hydrogenated amorphous silicon, with 10% H (modelled as H12Si108), reaction Si-Si + HF → Si-F + H-Si of one molecule with one Si-Si bond, at one 2.36 Å bond picked as typical, with the attacked Si bonded to 4 Si, and the leaving Si to 4 Si at angles of 88°, 102° and 111° to the bond | rev-vdW-DF2 on r2SCAN+rVV10 geometries (remark: barely checked against measurements; a learned potential made the glass; some cells of the glass have a lower form; probably about 0.2 eV too low, to judge by coupled cluster on molecules; the highest of 2 saddles) | relative TS energy ΔETS (w.r.t. the gas-phase reactant and guest-free glass) 1.45 eV
Ca-doped polar orthorhombic HfO2 (Pca2₁) with Ca on 6.25% of cation sites and charge-compensating vacancies on 3.12% of O sites, (111) film at -2% biaxial strain, one quasi-random Hf30Ca2O62 cell | HSE06 on r2SCAN+rVV10 geometries (remark: not checked against measurements) | calculated energy gap (counting any defect levels) 5.16 eV
a-Si2N2O, one Kr atom | PBE0-D3(BJ) on r2SCAN+rVV10 geometries (remark: not checked against measurements; a learned potential made the glass) | overall permeation barrier along the optimal minimum-energy path (MEP) through the glass, referenced to the isolated gas species (5-cell median) 6.20 eV
a-Al2O3 (7.2 OH/nm²), reaction O-H* + MoCl5 → O-MoCl4* + HCl at a full inhibitor layer of butyltrihydroxysilane (bound by Si(nBu)(OH)3 + OH* → SiC4H11O3* + H2O; 3.6 per nm²), less one molecule per cell,, 1.11 nm² cell | r2SCAN+rVV10 (remark: not checked against measurements; an unconfirmed saddle; one patch of a glass that a learned potential made; the reference layer relaxed to a lower form; the slab has a lower form) | energy of the transition state with respect to the separated reactants -0.95 eV | transition-state energy relative to the adsorbed state 0.28 eV | inhibitor-induced shift in transition-state energy (inhibited minus uninhibited surface, each at its best site) 0.37 eV
elementary step Ir(cyclo[C(CH2)CHCHCHCH])(CHD)* → Ir(CHD)* + cyclo[C(CH2)CHCHCHCH]* over Ir(111), chd: 1,3-cyclohexadiene | r2SCAN+rVV10//rev-vdW-DF2 (remark: the same calculation in rev-vdW-DF2 missed its lab check) | ETS − EIS, with the adsorbed reactant as initial state 0.35 eV
free-standing (101) slab of polar orthorhombic (Pca21) Hf0.5Zr0.5O2 with 4 cation layers, polar axis c, Hf and Zr in alternate planes, with 3 H2O taken up on each face and 1 × (H⁺ taken off on the positive face and H⁺ added on the negative face) per 37 Å² cell | r2SCAN+rVV10 (remark: not checked against measurements) | cation interlayer relaxation Δd_1,2 vs. bulk (counted from the P+ surface) -7.4 % | cation interlayer relaxation Δd_2,3 vs. bulk (counted from the P+ surface) 3.4 % | cation interlayer relaxation Δd_3,4 vs. bulk (counted from the P+ surface) -1.7 %
L12 InMg3 | r2SCAN (remark: not checked against measurements) | G/A (ballistic) across (001) 0.764 ×10¹⁵ S/m² | G/A (ballistic) across (110) 0.783 ×10¹⁵ S/m² | G/A (ballistic) across (111) 0.776 ×10¹⁵ S/m² | orientation-averaged ballistic conductance per unit area 0.777 ×10¹⁵ S/m²
the 180° domain wall on (10-10) in wurtzite GaN, the zigzag inversion boundary IDB*, at -1% biaxial strain across the polar axis | HSE06 on r2SCAN+rVV10 geometries (remark: not checked against measurements) | EDW 328.6 mJ/m² | areal energy barrier for rigid domain-wall motion by one step 598.2 mJ/m²
(541) symmetric tilt boundary in a Σ21 [-111] bicrystal of fcc Al | r2SCAN (remark: not checked against measurements) | work of decohesion to relaxed, pristine free surfaces 1.64 J m⁻² | bulk cleavage energy on the grain boundary planes 2.24 J m⁻²
the reaction MoOBr2* → MoBr2* + O* on Mo(321) | harmonic transition-state theory on rev-vdW-DF2 (remark: this method missed its lab check on barriers; a pose with a barely broken bond is lower; further bonds break past the saddle) | log10(kf/s⁻¹) at 200 °C 10.6 | log10(kf/s⁻¹) at 300 °C 11.1 | log10(kf/s⁻¹) at 400 °C 11.4
a shorted capacitor of wurtzite AlN (0001) between Cu(111) electrodes, 8 cation planes thick, fcc Cu strained to fit the film, abrupt single-domain model | r2SCAN+rVV10 (remark: not checked against measurements) | min. principal electrode strain for lattice matching to the film (tensile > 0) 2.2 % | highest eigenvalue of the in-plane strain tensor of the electrode matched to the film (tension positive) 2.2 %
bare Ru(0001) slab, O atom (bonded to 3 Ru of the surface) of the adsorbed product of the step OMe* → O* + CH3* (earlier: OMe is adsorbed alone), coverage 0.99 per nm² | r2SCAN ΔSCF on r2SCAN+rVV10 geometries (remark: the product may have lower forms) | EB(O 1s) (EF = 0, calibrated to one experimental line) 530.34 eV
gas-phase dissociative electron attachment e⁻ + BMe(OMe)2 → BMe(OMe)⁻ + OCH3 | PBE0-D3(BJ)//ωB97X-D3(BJ) (remark: not checked against measurements) | minimum energy thermochemically required for the reaction at 0 K 5.46 eV
the reaction CH3CH2CH2CH3* → CH3CH2CH2CH2* + H* on Rh(211) | rev-vdW-DF2 (remark: this method missed its lab check) | ETS − EIS, with the adsorbed reactant as initial state 0.52 eV | apparent activation barrier, referenced to the gas-phase reactant -0.14 eV
monoclinic ZnGaInO4 [P2/m, monoclinic], Li_Zn defect, Ga and Zn ordered in rows, charge -1, atom: Ga with 5 O at 1.87 to 2.05 Å, 3.1 Å from the defect | PBEsol ΔSCF on r2SCAN geometries (remark: such values missed their lab check, which had only other elements) | Ga 2p XPS chemical shift relative to the defect-free host -0.45 eV
first transition state in the aqueous oxidation of the Ga-As bond of Ga(OH)2(H2O)-AsH2 (a cluster model of GaAs) by H2O2 with H3O⁺, 3 further explicit waters, etchant at 1 mol/L, its parts already together, multistep oxidation; at this point: As-O forms, O-O breaks and H transfer | ωB97M-V/SMD//B3LYP-D4 (remark: probably too high, as this functional overestimates saddles with a long O-O bond) | Wiberg index of the scissile Ga–As bond to the leaving group 0.91 | IAO charge on the central Ga atom 1.15 e | partial charge on the leaving arsenic from intrinsic atomic orbital analysis 0.10 e
one N atom replacing one O atom in amorphous In-Ga-Zn oxide (In:Ga:Zn atomic ratio 1:1:2), at an O site originally bonded to Ga at 1.83 Å, Zn at 1.95 Å, Zn at 1.97 Å, Zn at 2.05 Å | r2SCAN (remark: a learned potential made the glass; not checked against measurements, and a related check on crystals missed; one site in one model) | charge-state transition level (+/-) referenced to the VBM 0.22 eV
rearranged form of bare β-Ga2O3(010), after adsorbing 10.2 HCl per nm², removal of one surface atom as GaCl3(g), 1.37 nm² cell | RPBE//r2SCAN+rVV10 (remark: not checked against measurements; a rebuilt layer, which a real surface needn't reach; an upper bound) | minimum removal energy over the sites sampled, any ligands coming from the surface 0.09 eV
the reaction SiBr3I* → SiBr3* + I* on Si-terminated NbSi2(10-12) | optB88-vdW//rev-vdW-DF2 (remark: the same calculation in rev-vdW-DF2 missed its lab check) | ETS − EIS, with the adsorbed reactant as initial state 0.09 eV | apparent activation barrier, referenced to the gas-phase reactant -0.66 eV
Ge(110):H, reaction SnH4(g) + H* → SnH3* + H2(g) (exchange with a surface group; the two bonds swap partners) at a surface Ge atom, 1.36 nm² cell | ωB97M-V//r2SCAN+rVV10 with a CCSD(T) cluster correction (remark: not checked against measurements; other bonds change too; the product isn't quite the equation's) | backward barrier from the adsorbed products 1.71 eV
gas-phase reaction Al(CH3CH(CH3)O)Cl2 → Al(CH3CH(CH3)O)Cl + Cl | optB88-vdW//PBE0-D3(BJ) (remark: not checked against measurements) | ΔH_rxn at 298 K 466.2 kJ/mol
α-cristobalite SiO2(101) terminated by 4.9 non-geminal single silanol groups per nm², reaction O-H* + Ni(acac)2 → O-Ni(acac)* + Hacac (first ligand exchange), 1.63 nm² cell | r2SCAN+rVV10 | Ni–O distance for the bond formed in the reaction, in the product 1.83 Å
gaseous AlH2Br, name: bromodihydridoaluminium | PBE0-D3(BJ)//ωB97X-D3(BJ) | vertical IE 10.46 eV | adiabatic ionisation energy 10.22 eV
splitting of a free WOI molecule into neutral WI and O fragments | B2GP-PLYP-D3(BJ)//ωB97X-D3(BJ) (remark: not checked against measurements) | dissociation energy at 0 K 7.70 eV